formula & space group & theory & ΔH$_{f}$ [eV per atom] \\
\hline
Li2LaCu & Cmcm & r²SCAN & 0.00 \\
Ra$_{2}$YBiO$_{6}$ & Fm-3m & r²SCAN & -2.62 \\